a-InGaZnO4 model prepared by cooling at 3 K/ps, O atom (bonded to 2 In and 1 Ga; 3.09 Å from the defect) at an O vacancy holding one H (charge +1; as H on metal; the missing O was bonded to 3 Ga; nearest metals Ga at 1.6 Å, Ga at 2.1 Å, Ga at 2.7 Å, Ga at 2.8 Å and In at 3.3 Å); HSE06 on r2SCAN geometries (remark: such values missed their lab check; a learned potential made the glass; includes a lasting rearrangement of the glass); ¹⁷O quadrupole coupling C_Q (eQV_zz/h) -5.95 MHz